Computed values

According to r2SCAN meta-GGA, triclinic Pd2Cu13 in P-1 ((001) biaxial strain, ε∥ = +3%, ε⊥ = 0) has a density of states within about 0.4 eV of the Fermi level of 0.318 states/eV per atom, an energy relative to the unstrained cell of 22.21 meV/atom and a mean in-plane stress, positive in tension of 9.137 GPa. At the SG4 level, orthorhombic La3Ag2NiGa2Sn in Amm2 shows a density of states within about 0.4 eV of the Fermi level of 0.687 states/eV per atom. According to HSE06 hybrid DFT, TaNbRu4 in P-3m1 has a density of states within about 0.4 eV of the Fermi level of 0.755 states/eV per atom. At the DFT-LDA level, SnPbSi4CGe5 in R3 (+2.4% biaxial strain in the (0001) plane) shows a density of states within about 0.4 eV of the Fermi level of 0.170 states/eV per atom. According to rev-vdW-DF2, monoclinic ZnHg3P8 in C2/m (+1.5% (100) biaxial strain) (remark: doubtful: a label or description may not fit the structure that was computed) has a density of states within about 0.4 eV of the Fermi level of 0.181 states/eV per atom. At the rev-vdW-DF2 level, trigonal Ge5S3Se6Te in P3m1 shows a density of states within about 0.4 eV of the Fermi level of 0.354 states/eV per atom. At the r2SCAN meta-GGA level, InGaSe2 in Fd-3m shows a density of states within about 0.4 eV of the Fermi level of 0.285 states/eV per atom and an energy relative to the P4/mmm order of -15.21 meV/atom. At the TM level, trigonal NbW3Se7Te in P3m1 shows a density of states within about 0.4 eV of the Fermi level of 0.274 states/eV per atom. According to HSE06 hybrid DFT, orthorhombic Co3Zn2B2 in Cmmm (AFM, alternating (100) planes) has a density of states within about 0.4 eV of the Fermi level of 0.207 states/eV per atom, a largest spin moment on one atom of 1.829 μB and an energy relative to the ferromagnetic start of 24.61 meV per Co atom. According to r2SCAN meta-GGA, monoclinic Ti3ZrS3Se5 in Cm (remark: doubtful: the average over energy may be far from the value at the Fermi level itself, and can even change the other way) has a density of states within about 0.4 eV of the Fermi level of 0.234 states/eV per atom. At the r2SCAN meta-GGA level, Rh4CoNiAl6 in C2/m shows a density of states within about 0.4 eV of the Fermi level of 0.427 states/eV per atom, a shear modulus (Hill average) of 86.54 GPa, a Young's modulus (Hill average) of 227.4 GPa, a Poisson's ratio (Hill average) of 0.314, a longitudinal speed of sound in a polycrystal of 6.507 km/s and a transverse speed of sound in a polycrystal of 3.391 km/s. At the r2SCAN+D3(BJ) level, monoclinic TaW3S5Se3 in Cm ((100) biaxial strain, ε∥ = +2%, ε⊥ = 0) shows a density of states within about 0.4 eV of the Fermi level of 0.226 states/eV per atom, an energy relative to the unstrained cell of 12.30 meV/atom and a mean in-plane stress, positive in tension of 5.071 GPa. At the DFT (PBEsol) level, cubic NbMo15 in Pm-3m shows a density of states within about 0.4 eV of the Fermi level of 0.594 states/eV per atom, a shear modulus (Hill average) of 121.7 GPa, a Young's modulus (Hill average) of 318.3 GPa, an elastic constant C11 of 476.3 GPa, an elastic constant C12 of 176.2 GPa and an elastic constant C44 of 105.7 GPa. At the r2SCAN meta-GGA level, monoclinic Ge5Si7C4 in Pm (pressure: 20 GPa) shows a density of states within about 0.4 eV of the Fermi level of 0.102 states/eV per atom. At the r2SCAN meta-GGA level, tetragonal Zr8In4GaSn3 in I4/mmm (fixed Zr8In4Al3Ga cell) shows a density of states within about 0.4 eV of the Fermi level of 0.521 states/eV per atom. At the HISS level, monoclinic V4Rh4As3P in Pm (fixed Nb4Rh4As3P cell) shows a density of states within about 0.4 eV of the Fermi level of 0.288 states/eV per atom, a spin polarisation near the Fermi level of -21.61 % and a largest spin moment on one atom of 2.501 μB. At the HSE03 level, tetragonal Rh2ZnAuBi8 in I4/mmm shows a density of states within about 0.4 eV of the Fermi level of 0.303 states/eV per atom. According to rev-vdW-DF2, trigonal VMo2TaTe8 in P3m1 has a density of states within about 0.4 eV of the Fermi level of 0.409 states/eV per atom, a spin polarisation near the Fermi level of -6.13 % and a largest spin moment on one atom of 0.843 μB. According to revTPSS, monoclinic Mo3PtS4Te4 in P2/m has a density of states within about 0.4 eV of the Fermi level of 0.432 states/eV per atom. According to DFT (PBEsol), MnIrCoAl in P4/nmm has a density of states within about 0.4 eV of the Fermi level of 0.690 states/eV per atom, a spin polarisation near the Fermi level of 77.44 %, a largest spin moment on one atom of 2.977 μB and an energy relative to the F-43m order of 51.03 meV/atom. According to DFT (PBEsol), hexagonal UPt4B in P6/mmm (+0.5% (11-20) biaxial strain) has a density of states within about 0.4 eV of the Fermi level of 1.421 states/eV per atom, a spin polarisation near the Fermi level of 74.79 %, a largest spin moment on one atom of 2.058 μB, an energy relative to the unstrained cell of 0.718 meV/atom and a mean in-plane stress, positive in tension of 1.680 GPa. At the r2SCAN+rVV10 level, hexagonal Ga2AlN2P in P63mc (under uniaxial strain of -1.5% in the [1-100] direction) shows a density of states within about 0.4 eV of the Fermi level of 0.053 states/eV per atom, an energy relative to the unstrained cell of 1.915 meV/atom and a uniaxial stress, positive in tension of -2.804 GPa. According to BLYP, Pd7AgCuSn3 in Imm2 (on the lattice of Ni7AgCuSn3) has a density of states within about 0.4 eV of the Fermi level of 0.317 states/eV per atom. According to TASK, Hf3RuCo2 in P-3m1 has a density of states within about 0.4 eV of the Fermi level of 0.359 states/eV per atom, a spin polarisation near the Fermi level of 57.10 % and a largest spin moment on one atom of 1.478 μB.